| Formula | Space group | Functional | Result |
|---|---|---|---|
| rhombohedral Ir3Mg13 | R-3c | DFT (r2SCAN) | density of states at the Fermi level with spin-orbit coupling 0.51 per eV per atom; atomization energy per atom with SOC 2.84 eV/atom |
| tetragonal Zn5YBa4 | P4/mmm | DFT (r2SCAN) | 5p-projected electron count per Ba site in the occupied bands 6.0; band center ε_5p − EF of occupied Ba states -14.06 eV; 4d-projected electron count per Y site in the occupied bands 2.6; band center ε_4d − EF of occupied Y states -1.50 eV; 3d-projected electron count per Zn site in the occupied bands 10; band center ε_3d − EF of occupied Zn states -7.21 eV |
| tetragonal Mg2K2AsP | P4mm | r2SCAN + SOC | r2SCAN+SOC band gap 2.04 eV |
| Ta2GaSb3 | P-4m2 | DFT (r2SCAN) | Vzz(Ta) -21.6 ×10²¹ V/m²; ηQ(Ta) 0.39; modulus of the tantalum nuclear quadrupole coupling e²Qq/h 1654 MHz; frequency of the uppermost Ta NQR line 349 MHz; Vzz(Ga) -9.92 ×10²¹ V/m²; ηQ(Ga) 0.00 |
| monoclinic Pu2CeCa3N6 | C2/m | DFT (r2SCAN) | 5d-projected electron count per Ce site in the occupied bands 1.7; band center ε_5d − E_VBM of occupied Ce states -2.74 eV; 4f-projected electron count per Ce site in the occupied bands 0.9; band center ε_4f − E_VBM of occupied Ce states -1.63 eV; 6d-projected electron count per Pu site in the occupied bands 1.7; band center ε_6d − E_VBM of occupied Pu states -2.92 eV |
| monoclinic NpInK2Cl6 | C2/m | r2SCAN+rVV10 | volume per atom 33.1 Å³/atom |
| MnNi2ZnN | P4/mmm | DFT (r2SCAN) | spectral reflectance R(λ) at 450 nm 40 %; spectral reflectance R(λ) at 550 nm 42 %; spectral reflectance R(λ) at 633 nm 45 %; spectral reflectance R(λ) at 650 nm 46 % |
| monoclinic C12H7CeN2O7 | Cc | r2SCAN+rVV10 | net spin moment 0.03 Bohr magnetons per atom |
| rhombohedral Al5Ag2 | R-3m | DFT (r2SCAN) | Ag 4d projected DOS at the Fermi level (states/eV per Ag atom) 0.065; Al 3p projected DOS at the Fermi level (states/eV per Al atom) 0.26 |
| tetragonal AgPt2Mn | P4/mmm | DFT (r2SCAN) | 3d-projected electron count per Mn site in the occupied bands 5.5; band center ε_3d − EF of occupied Mn states -3.06 eV; 5d-projected electron count per Pt site in the occupied bands 9.1; band center ε_5d − EF of occupied Pt states -3.02 eV; 4d-projected electron count per Ag site in the occupied bands 9.8; band center ε_4d − EF of occupied Ag states -4.38 eV |
| CaPdSn2 | Cmcm | DFT (r2SCAN) | average Bader volume of Ca 14.6 Å3; average Bader volume of Pd 23.3 Å3; average Bader volume of Sn 27.5 Å3 |
| orthorhombic InPtBa2 | Amm2 | DFT (r2SCAN) | ε″ (interband, 3 eV) 8.2; ε″ (interband, 5 eV) 3.0 |
| genthelvite (Be3Zn4Si3O12S) | - | DFT (r2SCAN) | electron density-of-states effective mass 0.44 m_e; effective density of states for electrons at T = 300 K 7.3e+18 cm^-3; E_CB2 − E_CB1 1.74 eV; effective mass (holes) 31 m_e; hole DOS effective mass 33 m_e; NV (300 K) 4.7e+21 cm^-3 |
| tetragonal AuRuBa2N | P4/mmm | r2SCAN+rVV10 | modulus of the ruthenium nuclear quadrupole coupling e²Qq/h 303 MHz; frequency of the uppermost Ru NQR line 90.9 MHz; Vzz(N) -5.82 ×10²¹ V/m²; ηQ(N) 0.00; modulus of the nitrogen nuclear quadrupole coupling e²Qq/h 2.88 MHz; frequency of the uppermost N NQR line 2.16 MHz |
| rhombohedral RbFe3Se2O14H6 | R-3m | r2SCAN+U | electron density-of-states effective mass 11 m_e; effective density of states for electrons at T = 300 K 9e+20 cm^-3; ΔE to next CB (same spin) 0.00 eV; opposite-spin CB edge relative to the overall CB minimum 0.14 eV; effective mass (holes) 1.5 m_e; hole DOS effective mass 1.7 m_e |
| orthorhombic TlKSe3 | Cmc21 | r2SCAN+rVV10 | calculated spin-orbit-corrected direct band-gap energy 0.48 eV |
| orthorhombic AlRh2Y6 | Immm | DFT (r2SCAN) | average Bader volume of Y 21.2 Å3; average Bader volume of Rh 31.8 Å3; average Bader volume of Al 40.8 Å3 |
| monoclinic TlKSe | P21/m | r2SCAN+rVV10 | shortest Tl–Se bond length 2.91 Å; shortest K–Se bond length 3.25 Å |
| tetragonal In3ZrY12 | P4/mmm | DFT (r2SCAN) | E_f -0.21 eV/atom |
| MoPt4 | I4/m | DFT (r2SCAN) | modulus of elasticity in shear 116 GPa; Young modulus 307 GPa; ν 0.32; ρ 19.2 g/cm3; bulk modulus B 286 GPa; universal anisotropic index 0.45 |
| orthorhombic Eu2SiN3 | Cmce | DFT (r2SCAN) | real permittivity ε′ at 633 nm 6.7; optical dielectric constant (imaginary part, 633 nm) 2.9 |
| AgAu4Sn | C2/m | DFT (r2SCAN) | shortest Au–Au bond length 2.93 Å; shortest Au–Sn bond length 2.93 Å; shortest Ag–Au bond length 2.94 Å |
| cubic Ta2Ga2Cu3CaO12 | Pn-3 | r2SCAN + SOC | orbital magnetic moment of copper with spins along the a axis 0.044 μ_B |
| rhombohedral BiAg3S3 | R3c | r2SCAN shifted to the HSE06 gap | n(0) 2.85; high-frequency dielectric constant ε∞ 8.15; real part of the complex refractive index at 589 nm 3.25; optical anisotropy Δn in the long-wavelength limit 0.062; birefringence value (Δn) at λ = 589 nm 0.108; direct-transition absorption onset at α = 1 × 10⁴ cm⁻¹ 2.39 eV |
| μ-Fe7Mo6 | - | DFT (r2SCAN) | calculated band-gap energy 0.00 eV |
| La3Co7Al2 | R-3m | DFT (r2SCAN) | 5d-projected electron count per La site in the occupied bands 2.6; band center ε_5d − EF of occupied La states -2.42 eV; 4f-projected electron count per La site in the occupied bands 0.2; band center ε_4f − EF of occupied La states -1.63 eV; 3d-projected electron count per Co site in the occupied bands 7.8; band center ε_3d − EF of occupied Co states -2.11 eV |
| Ag5Zn2In2 | P-1 | DFT (r2SCAN) | modulus of the indium nuclear quadrupole coupling e²Qq/h 53.5 MHz; frequency of the uppermost In NQR line 8.47 MHz |
| ferroelectric perovskite TiCdO3 | Pna21 | DFT (r2SCAN) | shortest Ti–O bond length 1.88 Å; shortest Cd–O bond length 2.25 Å |
| tetragonal Zn3Pt4MgLa2 | P-4m2 | DFT (r2SCAN) | density of states at the Fermi level with spin-orbit coupling 0.43 per eV per atom; atomization energy per atom with SOC 4.31 eV/atom |
| tetragonal TiRb3F7 | P4/mbm | DFT (r2SCAN) | in-plane (ab) hole effective mass 4.3 m_e; mh* (∥ c) 17 m_e |
| triclinic C6H12O2N2 | P-1 | r2SCAN+rVV10 | 2p-projected electron count per N site in the occupied bands 4.2; band center ε_2p − E_VBM of occupied N states -4.72 eV |
| rhombohedral NpLa3Na4Te8 | R-3m | r2SCAN+rVV10 | 5s-projected electron count per Te site in the occupied bands 1.7; band center ε_5s − E_VBM of occupied Te states -10.33 eV; 5p-projected electron count per Te site in the occupied bands 4.7; band center ε_5p − E_VBM of occupied Te states -1.93 eV |